First-principles data

* Sc-substituted wurtzite AlN (41.7% cation-site substitution), (0001)-oriented film at -1% epitaxial strain, biaxial, one Al28Sc20N48 special quasirandom structure, uniform switching through the hexagonal layered (h-BN-type) phase: HSE06 on r2SCAN+rVV10 geometries (remark: not checked against measurements) ferroelectric switching barrier 234.5 meV per formula unit
* Pca2₁ HfO2, (101)-oriented film under +1% epitaxial (biaxial) strain, coherent switching in which polar and spacer layers interchange: r2SCAN+rVV10 (remark: not checked against measurements) ferroelectric switching barrier 81.1 meV per formula unit, ferroelectric polarization P_s along c, half of the total reversal 2P_s 51.6 μC/cm2, out-of-plane component of the spontaneous polarization (P_s) 36.8 μC/cm2
* wurtzite ZnO doped with Sc (4.17% of cation sites), charge-compensated by cation vacancies (2.08% of cation sites), fully relaxed, one Zn45Sc2O48 SQS, uniform switching through the layered hexagonal (P6_3/mmc) structure: r2SCAN+rVV10 (remark: not checked against measurements) ferroelectric switching barrier 78.6 meV per formula unit, energy of the switched state referenced to the as-built state, dopants staying on the same sites 0.8 meV per formula unit
* polar orthorhombic (Pca21) ZrO2 with Sr on 3.12% of the cation sites and compensating vacancies on 1.56% of the O sites, (001) film at 0% biaxial strain, one quasi-random Zr31SrO63 cell, lowest unconstrained path found for polarization reversal in 32 formula units: PBEsol (remark: not checked against measurements) ferroelectric switching barrier 28.6 meV per formula unit